Computed values

formula & functional & remark & result \\
\hline
amorphous 58.5ZrO2–26.7TiO2–12.3HfO2–2.6Nb2O5 (mol%) & r2SCAN with HSE06's shift & a learned potential made the glass & computed Tauc gap 4.285 eV; n at 633 nm 2.247 \\
amorphous 63.8Al2O3–27.6ZrO2–8.6Nb2O5 (mol%) & r2SCAN with HSE06's shift & a learned potential made the glass & computed Tauc gap 4.487 eV; n at 633 nm 1.860 \\
a-Sb30Si15Se55 & r2SCAN with HSE06's shift & a learned potential made the glass; this method failed a lab check: Tauc gap, between like materials & computed Tauc gap 1.343 eV \\
a-Ge39As31Te30 & r2SCAN with HSE06's shift & a learned potential made the glass; this method failed a lab check: Tauc gap, between like materials & computed Tauc gap 0.382 eV \\
amorphous Hf88Si12 oxide & r2SCAN with HSE06's shift & a learned potential made the glass & computed Tauc gap 5.593 eV; n at 633 nm 2.027 \\
a-Ge16Sb16Se68 & r2SCAN with HSE06's shift & a learned potential made the glass; this method failed a lab check: Tauc gap, between like materials & computed Tauc gap 1.606 eV \\
amorphous 59.9SiO2–13B2O3–16.9GeO2–10.2ZrO2 (mol%) & r2SCAN with HSE06's shift & a learned potential made the glass & computed Tauc gap 6.116 eV; n at 633 nm 1.551 \\
a-Sb36Ga22Te42 & r2SCAN with HSE06's shift & a learned potential made the glass; this method failed a lab check: Tauc gap, between like materials & computed Tauc gap 0.621 eV \\
a-Al0.51Si0.49O0.928N0.545 & r2SCAN with HSE06's shift & a learned potential made the glass & computed Tauc gap 5.302 eV; n at 633 nm 1.761 \\
amorphous 48.8In2O3–13.8Ga2O3–21.1ZnO–16.3WO3 (mol%) & r2SCAN with HSE06's shift & a learned potential made the glass & computed Tauc gap 2.908 eV; n at 633 nm 2.073 \\
amorphous Al92Hf8 oxide & r2SCAN with HSE06's shift & a learned potential made the glass & computed Tauc gap 5.944 eV; n at 633 nm 1.723 \\
a-Ge30Ga7Te63 & r2SCAN with HSE06's shift & a learned potential made the glass; this method failed a lab check: Tauc gap, between like materials & computed Tauc gap 0.497 eV \\
a-La0.55Si0.23Al0.22O0.824N0.527 & r2SCAN with HSE06's shift & a learned potential made the glass & computed Tauc gap 3.668 eV; n at 633 nm 2.117 \\
amorphous 96.9ZrO2–3.1Nb2O5 (mol%) & r2SCAN with HSE06's shift & a learned potential made the glass & computed Tauc gap 4.700 eV; n at 633 nm 2.204 \\
amorphous 35.1Nb2O5–32.4GeO2–32.4TiO2 (mol%) & r2SCAN with HSE06's shift & a learned potential made the glass & computed Tauc gap 4.230 eV; n at 633 nm 2.092 \\
amorphous 77.7SiO2–16MgO–6.4Y2O3 (mol%) & r2SCAN with HSE06's shift & a learned potential made the glass & computed Tauc gap 6.530 eV; n at 633 nm 1.573 \\